Computed values

HSE06 predicts that In substituting for Tl in Cs2TlSb (P21/m) (12.5% In) has a cell parameter a of 7.879 angstrom, a cell length b of 4.769 angstrom, a unit-cell edge length c of 11.30 angstrom, an average nearest-neighbor distance at the 2-coordinate dopant site of 2.934 angstrom and a lattice volume change on a per-atom basis of -0.207 %. HSE06 predicts that a La substitutional on Ca in IrMg₃Ca₂ (P6₃/mmc, No. 194) (1 out of 12) has a ΔE_sub of -0.30 eV. HSE06 gives an Ag substitutional on vanadium in CV₂ (P3̄m1, No. 164) (1 out of 18) a D(E) averaged from about 0.4 eV below to about 0.4 eV above E_F of 0.305 states/eV per atom. mTASK gives a (110) slab of InCuAuHf (F4̄3m, No. 216) (9.2-Å-thick slab) a D(E) averaged from about 0.2 eV below to about 0.2 eV above E_F of 0.377 states/eV per atom. PBEsol gives HfYSb (P4/nmm, No. 129) a D(E) averaged from about 0.2 eV below to about 0.2 eV above E_F of 0.812 states/eV per atom, a Hill-averaged shear modulus G_H of 44.54 GPa, a Young's modulus (Voigt–Reuss–Hill average) of 115.3 GPa, an elastic modulus C11 of 125.3 GPa, an elastic modulus C12 of 85.43 GPa and an elastic modulus C13 of 61.88 GPa. PBEsol predicts that the neutral I vacancy (1-fold site) in MnK₂I₅ (I4mm, No. 107) (32 atoms/cell) has a net spin magnetic moment per cell of 17 Bohr magnetons and a maximum local spin moment of 4.001 Bohr magnetons. HSE06 predicts that a (110) slab of Zn₄Au₅Hf (P4/mmm, No. 123) (6.6-Å-thick slab) has a work function φ of 4.49 eV. BEEF-vdW predicts that the (11-20) surface of HgInPSe (R3m) (12.6 Å film) has an ionization potential (IP) of 5.56 eV.